Within r²SCAN+rVV10, the (110) surface of cubic Rb3CrH6 (rubidium chromium hydride) in Fm-3m, No. 225 (6.2-Å-thick slab) is found to have a calculated Eg of 2.4 eV.
Within PBEsol, the (101) surface of Sc6C2Bi3 in I4/mmm (13.0 Å film) is found to have a calculated Eg of 0.0 eV.
Within HSEsol, the (101) surface of tetragonal Sc-Ru-Pt compound Sc5Ru4Pt in P4/mmm, No. 123 (6.2-Å-thick slab) is found to have a calculated Eg of 0.0 eV.
Within PBEsol, CuInSbS4 in Imma is found to have a calculated Eg of 0.0 eV.